PET-MAD-S 1.6 (machine-learned potential) run on GaHg2LiTe4 (No. 121) finished: elastic modulus C44 = 18.93 GPa, Poisson's ratio from the Hill-averaged bulk and shear moduli = 0.324, longitudinal sound speed in the polycrystalline material = 2.820 km/s, transverse sound velocity v_t of the polycrystalline aggregate = 1.438 km/s, θ_D from elastic constants = 150.0 K
SevenNet-l3i5 (machine-learned potential) run on AlRu2Ta3 (No. 123) finished: elastic modulus C44 = 44.86 GPa, Poisson's ratio from the Hill-averaged bulk and shear moduli = 0.425, longitudinal sound speed in the polycrystalline material = 4.232 km/s, transverse sound velocity v_t of the polycrystalline aggregate = 1.529 km/s, θ_D from elastic constants = 203.8 K
PET-OMat-S (machine-learned potential) run on ZnRu5Ta4 (No. 123) finished: elastic modulus C44 = 79.72 GPa, Poisson's ratio from the Hill-averaged bulk and shear moduli = 0.369, longitudinal sound speed in the polycrystalline material = 4.698 km/s, transverse sound velocity v_t of the polycrystalline aggregate = 2.138 km/s, θ_D from elastic constants = 287.4 K
MACE-MPA-0 (machine-learned potential) run on MnCoGe (P-62m) finished: elastic modulus C44 = 82.47 GPa, Poisson's ratio from the Hill-averaged bulk and shear moduli = 0.330, longitudinal sound speed in the polycrystalline material = 5.226 km/s, transverse sound velocity v_t of the polycrystalline aggregate = 2.633 km/s, θ_D from elastic constants = 372.9 K
MACE-MPA-0 (machine-learned potential) run on Ga4InAs2Sb3 (No. 119) finished: elastic modulus C44 = 33.27 GPa, Poisson's ratio from the Hill-averaged bulk and shear moduli = 0.287, estimated Vickers hardness (empirical correlation) = 3.634 GPa, longitudinal sound speed in the polycrystalline material = 3.893 km/s, transverse sound velocity v_t of the polycrystalline aggregate = 2.129 km/s, θ_D from elastic constants = 231.6 K
PET-OMat-S (machine-learned potential) run on YLaCa2 (No. 99) finished: elastic modulus C44 = 14.97 GPa, Poisson's ratio from the Hill-averaged bulk and shear moduli = 0.290, longitudinal sound speed in the polycrystalline material = 3.286 km/s, transverse sound velocity v_t of the polycrystalline aggregate = 1.786 km/s, θ_D from elastic constants = 176.1 K
PET-OMAD-S (machine-learned potential) run on Cu4GaTe5 (R3m) finished: elastic modulus C44 = 6.26 GPa, Poisson's ratio from the Hill-averaged bulk and shear moduli = 0.430, longitudinal sound speed in the polycrystalline material = 3.308 km/s, transverse sound velocity v_t of the polycrystalline aggregate = 1.159 km/s, θ_D from elastic constants = 133.3 K
PET-OMAD-S (machine-learned potential) run on HgCdSSe (No. 156) finished: elastic modulus C44 = 12.36 GPa, Poisson's ratio from the Hill-averaged bulk and shear moduli = 0.378